Calculated properties

crystal; space group; system; functional; remark; E_f [eV/atom]
CdNi₂; Pnma; -; BEEF-vdW; -; 0.1
Pt₄Ni₃; R3; spins ferromagnetic; r²SCAN; -; -0.1
TaW2Rh; Fm-3m; -; GGA-PBEsol; -; 0.2
Co₅Ag₃; Pmm2; -; AM05; doubtful: it includes the strain energy of another functional's geometry; 0.5
Co7Al; Fm-3m; -; PET-OMat-S (machine-learned potential); -; -0.1
Ti₆TeS; Amm2; Amm2 order with 67% unlike pairs; PET-OMat-S (machine-learned potential); -; -0.5
Hf₂Ti₂Cr₃N₇; R3m; -; vdW-DF; doubtful: it includes the strain energy of another functional's geometry; -1.3
Nb₃AlN₂; P6₃/mmc; -; r²SCAN; -; -0.9
Cd₇STe₆; R3m; -; HSE; -; -0.6
NiMgAs; F-43m; -; RPA@r2SCAN; doubtful: it includes the strain energy of another functional's geometry; -0.4
Zn₂Hf₇O₁₆; R-3; -; GGA-PBEsol; -; -3.2
Ba₅Sr₃Ca₂Zn₂; I4mm; I4mm order with 29% unlike pairs; r2SCAN+SOC; doubtful: it includes the strain energy of another functional's geometry; 0.0
VPtTe₄; P2/m; -; rev-vdW-DF2; -; -0.3
In₂Al₅As₄Bi₃; R3m; -; GGA-PBEsol; -; -0.1
BaPdP; P6₃/mmc; -; r²SCAN; -; -1.1
Co₂Si₃Ge; Pn-3m; -; HSE; doubtful: it includes the strain energy of another functional's geometry; -0.2